Crystal; Symmetry; Case; Theory; Remark; Result
near-interfacial V_O in model 2 of an amorphous SiO2/InGaZnO4 bilayer, both layers amorphous; -; 5.4 Å into the amorphous SiO2 from interface 1, total charge 0, reaction: Si-Si + H2O → Si-OH + H-Si; HSE06 + transition-state theory with a kT/h prefactor; "one path at one site in one model; may include a change elsewhere in the stack; not checked against measurements"; "lg(k_f/s⁻¹), ZPE-corrected, at 125 °C -16.3; lg(k_f/s⁻¹), ZPE-corrected, at 400 °C -4.2; log10(k_rev/s⁻¹) with zero-point energy correction at 125 °C -16.8; log10(k_rev/s⁻¹) with zero-point energy correction at 400 °C -4.4"
alpha-quartz silica; -; interstitial silicon (Si_i), charge +2, C1 symmetry, local vibrational mode: the highest of 3 found about its light atoms, mostly of atoms other than the defect's Si, in a phonon gap; r²SCAN; further local modes may be missing; "fraction of the mode's kinetic energy on one O atom 1.61 Å from the defect Si atom 0.33; mode KE fraction on one nearby O 0.20; fraction of the mode's kinetic energy on one O atom 2.00 Å from the defect Si atom 0.10; KE(defect Si)/KE(mode) 0.06; mode KE fraction on one nearby Si 0.04"
the gas-phase dissociative electron attachment e⁻ + SiMe2(OEt) → SiMe(OEt)⁻ + CH3; -; -; PBE0-D3(BJ)//ωB97X-D3(BJ); not checked against measurements; thermodynamic threshold (T = 0 K) 2.11 eV
amorphous In-Ga-Zn oxide (In:Ga:Zn = 3:1:1); -; "H atom (of a hydroxyl; nearest O at 0.979 and 2.14 Å; its O has Ga at 2.04 Å (which has 5 O), In at 2.28 Å (5 O), In at 2.34 Å (6 O)) at interstitial H (charge +1; as a hydroxyl; nearest metals Ga at 2.5 Å, Zn at 2.6 Å, In at 2.7 Å, In at 2.9 Å and In at 3.1 Å)"; r²SCAN; "such values missed their lab check, which had only other elements; a learned potential made the glass"; "²H quadrupole coupling constant C_Q 0.256 MHz; η (EFG) 0.06"
gaseous IrCp(NH3); -; name: ammine(cyclopentadienyl)iridium; B2GP-PLYP-D3(BJ)//ωB97X-D3(BJ); not checked against measurements; "vertical ionization potential 5.69 eV; adiabatic IE 5.59 eV"
single Na atom on freestanding 1H-phase MoSe2 monolayer with both Se atoms removed from each of two neighbouring columns; -; -; RPBE on r2SCAN+rVV10 geometries; the same calculation in r2SCAN+rVV10 missed its lab check; "binding strength at the deepest site, measured from the isolated atom (positive if bound) 2.12 eV; transition-state energy for penetration relative to the free atom 0.14 eV; energy at the most stable site relative to an adatom on the pristine sheet -1.57 eV; energy of the penetration transition state referenced to the adatom on the pristine sheet 0.69 eV"
a-In–Ga–Zn–O with cation ratio In:Ga:Zn = 3:1:2; -; "In atom (neighbours O at 2.12, 2.16, 2.17, 2.22, 2.24 and 2.27 Å; nearest metal Zn at 3.23 Å; 4.0 Å from the defect) at interstitial H (charge 0; as H on metal; nearest metals Zn at 1.9 Å, In at 2.0 Å, Ga at 2.6 Å, In at 2.9 Å and Zn at 3.0 Å)"; LAK on r2SCAN geometries; "a learned potential made the glass; the structure isn't a minimum in HSE06; the isotropic part lacks core polarization; this form is never the stable one in HSE06"; "A_iso(¹¹⁵In) -50.0 MHz; principal ¹¹⁵In hyperfine coupling constant of least magnitude -49.5 MHz; intermediate-magnitude principal value of the ¹¹⁵In hyperfine tensor -49.6 MHz; principal value of A(¹¹⁵In) with the largest magnitude -50.9 MHz"
shorted thin-film capacitor of wurtzite-structured Al0.67Sc0.33N(0001) with Ti-terminated TiN(111) as top and bottom electrodes; -; 8 cation planes thick, ordered alloy with zigzag chains of the rarer cation, rock-salt TiN strained to fit the film, abrupt single-domain model, with 2/3 N added for each outermost cation at its top interface, polarized away from the top interface, planes counted from the interface that the polarization points away from; r2SCAN+rVV10; "not checked against measurements; the electrode is strained by up to 5.6%; an electrode reconstructed"; "plane-resolved DOS at E = E_F in cation plane no. 7 0.011 per eV per cation; plane-resolved DOS at E = E_F in cation plane no. 8 0.042 per eV per cation"
amorphous In-Ga-O with In:Ga = 3:1; -; O atom (bonded to 3 In and 1 Ga at 1.85 to 2.32 Å), non-defective cell, melt-quench realization 4; LAK on r2SCAN geometries; "such values missed their lab check; a learned potential made the glass"; ¹⁷O quadrupole coupling constant (C_Q) -2.42 MHz
GaF3 in its bulk form; R-3c; etch reaction GaF3(s) + 2 HNMe2(g) → GaF(NMe2)2(g) + 2 HF(g); rev-vdW-DF2//r2SCAN+rVV10; only r2SCAN+rVV10 has a lab check's verdict; ΔE_rxn per atom removed (overall reaction) 2.90 eV
silicon (Si); -; vacancy–sulfur complex (V_Si–S_Si), charge -1, spin 1/2, about Cs symmetry, nucleus: Si with 4 Si at 2.37 to 2.43 Å, 2.43 Å from the atom with the most spin, mean of 2 alike; r2SCAN on HSE06 geometries; "sensitive to the k-mesh; rough, as it's sensitive to the k-mesh; the isotropic part lacks core polarization"; "²⁹Si isotropic hyperfine coupling constant -56.4 MHz; anisotropic ²⁹Si hyperfine constant b (A∥ = a + 2b) -5.87 MHz"
otherwise clean Si0.25Ge0.75(001)-2×1; -; reaction Cl* + H* → HCl(g) (recombinative desorption) at neighbouring atoms of two dimers in one row (Si-Cl and Si-H), 2.51 nm² cell; r2SCAN+rVV10; one random arrangement of the alloy; zero-point correction to ΔE_rxn, to the separated products -0.08 eV
sinoite (disilicon dinitride oxide); -; vacancy–nitrogen complex (V_O–N_O), charge +1, atom: N with 3 Si at 1.65 to 1.76 Å, 2.7 Å from the defect; HSE06 ΔSCF on r2SCAN geometries; such values missed their lab check; ΔBE(N 1s) vs. defect-free bulk 1.43 eV
thermal atomic layer deposition of WSi2 from WBr5, followed by SiHCl3 and then H2, on the Si-terminated (112) surface of tetragonal WSi2; -; doses: 10 Pa for 2 s then 100 Pa for 10 s then 100 Pa for 10 s, with 5 s purges; a mean-field microkinetic model on r2SCAN+rVV10//rev-vdW-DF2 (worse than guessing on published processes); "this model missed its lab check; growth from the precursor alone may be false; some by-products' volatility is assumed; saturation is unsure, as dense layers rebuild the surface; etching; that may be false, as this functional puts deposition too far uphill"; "net Si atom uptake per ALD cycle at 300 °C -0.68 atoms/nm²; net W atom uptake per ALD cycle at 300 °C -0.34 atoms/nm²; net Si atom uptake per ALD cycle at 400 °C -1.6 atoms/nm²; net W atom uptake per ALD cycle at 400 °C -0.82 atoms/nm²"
ZrF4 in its bulk form; C2/c; etch reaction ZrF4(s) + 3 C2H6(g) → ZrF(C2H5)3(g) + 3 HF(g); r2SCAN+rVV10; -; ΔE_rxn per atom removed (overall reaction) 10.19 eV
hexagonal tantalum disilicide (TaSi2); P6222, hexagonal; fluorine trapped by the silicon vacancy, F with 1 Si and 1 Ta neighbors, incl. Si vacancy formation, μ_F from HF with H2 as product, μ_Si from pure Si; RPBE on rescaled r2SCAN geometries; not checked against measurements; "solution energy without ZPE correction 3.24 eV; solution energy E_sol with r²SCAN ZPE 3.18 eV"
gas-phase dissociative electron attachment e⁻ + AlCl2(OSiMe3) → AlCl2 + OSiMe3⁻; -; -; r2SCAN-D4//ωB97X-D3(BJ); not checked against measurements; thermodynamic threshold (T = 0 K) 2.66 eV
β-Si3N4(0001) with 6.0 NH2 and 6.0 NH per nm²; -; "band of the Si-I stretch of I bonded to Si (mixed with the skeletal bend at SiH2 bonded to I and N; one mode per cell) at the reacting site after the step N-H* + SiH2I2 → N-SiH2I* + HI, 1.5 nm² cell"; r2SCAN+rVV10; the product may have lower forms; "mean bond distance of the stretching bonds 2.495 Å; Cartesian IFC between the bonded atoms in the bond direction 7.2 eV/Å²"
gaseous GeMe3(acac); -; name: (acetylacetonato)trimethylgermane; B2GP-PLYP-D3(BJ)//ωB97X-D3(BJ); "not checked against measurements; the ion is at best metastable"; "adiabatic EA -0.07 eV; vertical detachment energy of the anion 0.47 eV"
C; Fd-3m; interstitial Ti, neutral, 1e20 defects/cm³; HSE06 (partly with r2SCAN force constants) + T-matrix and Boltzmann transport; "the same calculation in r2SCAN missed its lab check; from a small supercell, whose images affect the defect strongly"; "lattice thermal conductivity reduction at room temperature 79 %; 1/κ_defective − 1/κ_pristine at room temperature 1.4 m K/kW"
aqueous equilibrium [SiO(OH)3]⁻ + C2H4O2 ⇌ [Si(C2H3O2)(OH)4]⁻; -; ligand, in any protonation state: acetate; LC-ωPBE-D3(BJ)/SMD//B3LYP-D4 with no outer waters; not checked against measurements, and ωB97M-V/SMD's mean absolute error on binding constants is 8.1 log units; base-10 logarithm of the equilibrium constant at 25 °C 0.8
cubic cobalt monosilicide (CoSi); P213, cubic; substitutional magnesium on the silicon site (Mg_Si); RPBE; not checked against measurements; "formation energy relative to the most stable Mg site in the extreme Co-rich limit, where a native defect has zero formation energy 0.00 eV; formation energy relative to the most stable Mg site in the extreme Si-rich limit, where a native defect has zero formation energy 0.53 eV; formation energy relative to the most stable Mg site, at the midpoint of the chemical potential range 0.00 eV"
Hf0.25Zr0.75O2 in the antipolar orthorhombic phase, space group Pbca (No. 61); -; zero stress, one Zr24Hf8O64 special quasirandom structure (SQS); r2SCAN+rVV10; not checked against measurements; total energy relative to the ferroelectric orthorhombic phase (Pca21) -15.3 meV per formula unit
tetragonal dimolybdenum nitride (Mo2N); I41/amd, tetragonal; random substitution of nitrogen by hydrogen, mean over directions with stationary atoms, defect-to-lattice-site ratio 6.2:100, or 19% of the nitrogen positions; LDA + Kubo-Greenwood on PBEsol geometries; "not checked against measurements; the perfect host distorts too; even the perfect host changes shape in PBEsol, so it may not keep this structure"; "residual (zero-temperature) resistivity 55.8 μΩ-cm; ρ_res/c (c = defect concentration) 8.9 μΩ cm per % of sites"
H-covered Si(001)-2×1; -; "reaction BCl3(g) + H* → BCl2* + HCl(g) (exchange with a surface group; the two bonds swap partners) at a surface Ge atom next to Si, 2.36 nm² simulation cell"; transition-state theory on ωB97M-V//r2SCAN+rVV10; not checked against measurements; log₁₀ of the first-order rate constant for reaction from the adsorbed state, in s⁻¹, at 800 °C 4.9
bare Ru(0001) surface; -; "reaction toluidine → C7H8N* + H* (by C-H scission; toluidine = p-toluidine), 10 Pa gas pressure, 1.01 nm² cell"; transition-state theory on optB88-vdW//r2SCAN+rVV10; r2SCAN+rVV10 missed its lab check on sticking probabilities; "activation energy for reaction out of the adsorbed state from the Arrhenius equation at 250 °C 0.73 eV; decadic logarithm of the rate coefficient in s⁻¹ for reaction out of the adsorbed state at 250 °C 6.1; log10 k_r (reverse reaction, k_r in s⁻¹) at 250 °C 6.3; log10 of the reaction probability at 250 °C 0.0"
gaseous OsOF; -; name: fluorooxoosmium; ωB97M-V without VV10//ωB97X-D3(BJ); -; dipole moment 0.09 D
amorphous Ga-Zn oxide (Ga:Zn = 1:2); -; "Ga atom (bonded to 4 O; 3.74 Å from the defect) at interstitial H (charge -1; as a hydroxyl; nearest metals Ga at 2.3 Å, Zn at 2.4 Å, Ga at 2.7 Å, Ga at 2.8 Å and Zn at 2.9 Å)"; r²SCAN; "not checked against measurements; a learned potential made the glass; metals trap two of the electrons, and in HSE06 such forms are almost never as stable as charge +1; without the cell's charged background, about 0.2 eV higher per unit of positive charge; with the core hole its sign may differ"; "Ga 1s binding energy shift without final-state effects, relative to the Ga average in the defect-free film 0.13 eV; change in the atom's initial-state Ga 1s binding energy on introducing the defect 0.23 eV"
CH2CH_ad → C2H2_ad + H_ad on Al-terminated γ-TiAl (110); -; -; rev-vdW-DF2; -; "C-H bond length in the transition state (breaking bond) 1.63 Å; imaginary frequency of the transition state (magnitude, rigid slab) 836 cm-1; Bader charge on the adsorbate in the transition state (net) -2.61 e; ZPVE correction to the forward barrier height -0.15 eV"
amorphous HfO2 with 6.7 OH per nm²; -; "reaction O-[C3H9Si]* + HfI4 → O-HfI3* + [C3H9Si]I at a full inhibitor layer of (dimethylamino)trimethylsilane (bound by SiMe3(NMe2) + H* → SiC3H9* + C2H7N; 2.5 per nm²), less one molecule per cell,, 1.19 nm² cell, gas at 10 Pa"; transition-state theory on HSE06-D3(BJ)//r2SCAN+rVV10; "not checked against measurements; one patch of a glass that a learned potential made; with estimated vibrations"; decadic logarithm of the rate coefficient in s⁻¹ for reaction out of the adsorbed state at 250 °C -2.1
hydroxylated monoclinic ZrO2(-111) with 4.5 bridging OH nm⁻²; -; butanethiol adsorbed, 10 Pa gas pressure, 1.33 nm² cell; transition-state theory on HSE06-D3(BJ)//r2SCAN+rVV10; "not checked against measurements; includes a rearrangement of the surface"; lg θ_eq for molecular adsorption at 250 °C, with no reactions considered -1.1
bare W(110) surface; -; "isopropoxodimethylaluminium adsorbed on a full inhibitor layer of (dimethylamino)trimethylsilane (bound by SiMe3(NMe2) → SiC5H14N* + ½ H2; 2.0 per nm²), 10 Pa gas pressure, 1.48 nm² cell"; transition-state theory on r2SCAN+rVV10; "not checked against measurements; with estimated vibrations"; lg θ_eq for molecular adsorption at 250 °C, with no reactions considered -8.7